Simulation summary

* GaCu2Ca2, slab cut parallel to the (100) plane, thickness of about 8 Å, with substitution of the outermost Ca by Ba: hybrid DFT (HSE06) theoretical band gap 0.00 eV
* Mo3Al2C (P4132), Ge substituting for C, 1 in 4: MS0 (remark: doubtful: it includes the strain energy of another functional's geometry) substitution energy 1.39 eV
* MnFe3Co2 (Cmmm), (010) surface, 11.9 Å film: DFT (r2SCAN) theoretical band gap 0.00 eV
* Si2As2O (No. 36): LAK onset of strong absorption (10 per μm) 2.872 eV, reflectance at 589 nm 26.29 %, refractive index at 589 nm 3.103, extinction coefficient at 589 nm 0.054, refractive index at 193 nm 1.866, extinction coefficient at 193 nm 2.062
* Ga2CaSr2Ge2 (No. 71): DFT-PBEsol elastic Debye temperature 288.8 K
* KNiAu3C6N6 (P312), neutral H interstitial, 34-atom cell: vdW-DF2 net spin moment of the cell 3 μB, largest spin moment on one atom 1.572 μB
* Al3Pd4Ti (No. 166), neutral antisite Al on the Ti sublattice (Al_Ti), 32-atom cell, chemical potentials of the pure elements: DFT-PBEsol formation energy -0.45 eV
* Hg2Cd2BeS5 (No. 1): DFT-PBEsol formation energy -0.52 eV/atom
* Sn5Co2La4 (No. 12): DFT-PBEsol volume 25.0 Å³/atom
* PtSnZrS6 (No. 8), neutral vacancy on the Sn sublattice (V_Sn), 36-atom cell, chemical potentials of the pure elements: SCAN+rVV10 (remark: doubtful: it includes the strain energy of another functional's geometry) formation energy 3.89 eV
* Zn7IrSr2 (No. 115): vdW-DF density of states within about 0.4 eV of the Fermi level 0.451 states/eV per atom
* RhCu7 (Fm-3m), neutral C interstitial, 32-atom cell, Rh-rich: DFT (r2SCAN) formation energy 1.64 eV
* (11-20)-oriented Zn2HgSe2Te surface (No. 156), 6.3 Å thick film: hybrid DFT (HSE06) surface energy 0.25 J/m2
* Ca2GeS4 (P21), neutral S vacancy (site 1 of 4), 28-atom cell, from the pure elements: r²SCAN+D3(BJ) formation energy 2.25 eV
* (100)-oriented Fe2La3N3P2 surface (No. 139), 5.6 Å thick film: HISS net magnetic moment 0.48 μB/atom
* MgO2 (No. 205), O-site Br (Br_O), substituted fraction x = 1/32: DFT-PBEsol net spin moment of the cell 1 μB, largest spin moment on one atom 0.507 μB
* (10-11)-oriented Ni6Fe surface (No. 148), 8.2 Å thick film: DFT-PBEsol work function 4.65 eV
* Nb2W2S7Te (P3m1): DFT (r2SCAN) (remark: doubtful: it includes the strain energy of another functional's geometry) formation energy -0.93 eV/atom
* (110)-oriented ZnRuZr2 surface (No. 123), 9.2 Å thick film: hybrid DFT (HSE06) work function 4.11 eV
* (100)-oriented Ga4Eu surface (No. 139), 6.5 Å thick film: hybrid DFT (HSE06) theoretical band gap 0.00 eV
* ilmenite-type VCuO3 (No. 148), Cu-site Ti (Ti_Cu), substituted fraction x = 1/8: DFT (r2SCAN) lattice constant a 4.960 Å, lattice constant c 13.93 Å, mean distance from the doped site to its 6 nearest neighbours 2.000 Å, change in volume per atom 0.340 %
* PdCoV2 (No. 123): r²SCAN+rVV10 volume 12.5 Å³/atom
* Sr2PtZn (P21/m), (100) surface, 11.5 Å film: DFT-PBEsol (remark: doubtful) density of states within about 0.2 eV of the Fermi level 0.484 states/eV per atom
* InSb3S6 (No. 11), two-dimensional (2D) nanosheet, 1L: r²SCAN+D3(BJ) ionization energy 5.87 eV